GaAs [F-43m], interstitial H at the Ga core of the Frank partial of vacancy type, Burgers vector 1/3⟨111⟩, line along ⟨110⟩, fault plane (111), lowest core structure found, one defect per 16.0 Å of line by DFT (r2SCAN) (remark: not checked against measurements) -> transition level above the bulk valence band (+1/-1, in the bulk) 0.70 eV
wurtzite GaN, S-Mn pair (S_N–Mn_Ga), charge +1, spin 2, about Cs symmetry, nucleus: Ga with 4 N at 1.93 to 1.96 Å, 2.95 Å from the atom with the most spin by r2SCAN on HSE06 geometries -> quadrupole coupling eQVzz/h of ⁶⁹Ga -7.12 MHz, net spin on the atom (in its Voronoi cell) 0.007 electrons
RuF₅* + H* → RuF₄* + HF* on Al-terminated RuAl(100) with a H precoverage of 14.9 per nm², simulation cell of 1.07 nm² in the surface plane by harmonic transition-state theory on rev-vdW-DF2 (remark: this method missed its lab check on clean surfaces' barriers; the layer rearranges into a higher form than its reference, and a lower one may exist; only an estimate, as no saddle converged; may be too fast, as any rise to the separated fragments isn't counted) -> log10 of the forward rate constant in s⁻¹ (200 °C, per site at unit coverages) -15.8, log10 of the forward rate constant in s⁻¹ (300 °C, per site at unit coverages) -10.7, log10 of the forward rate constant in s⁻¹ (400 °C, per site at unit coverages) -7.1
aminated monoclinic HfO2(001), with 3.8 bridging NH2 and 3.8 bridging OH per nm², C atom (bonded to O and 2 C; one of 2 alike) of intact adsorbed acetylacetone (enol), coverage 0.95 per nm² by r2SCAN on r2SCAN+rVV10 geometries (remark: the surface is metastable, as it has a lower form; at best metastable, as a reacted form is lower; less sure, as electrons probably drifted into a level that the hole pulls down) -> Bader charge of C (with the core hole, counting its charge) -0.51 e, adsorbate's gain of Bader electrons with the core hole (which overstates the charge transfer) 0.29